Compound  Symmetry  Case  Theory  net spin moment [Bohr magnetons per atom]
tetragonal CrPd2Rh  P4/mmm  at the lattice parameters of CrNi2Rh  TM  0.5
tetragonal HfMn2Nb  P4/mmm  -  MGGAC  0.1
cubic CuGaIn4O8  F-43m  -  DFT-r2SCAN  0.0
tetragonal CuNi3Pt4  P4/mmm  -  LDA+SOC  0.3